Calculated properties

ScPt2Sn2 [P21/m, no. 11] was studied in r²SCAN, where its 5p orbital population per Sn atom (occupied states) equals 2.7 and its tin 5p band centre (filled states only, Fermi level at zero) equals -3.69 eV.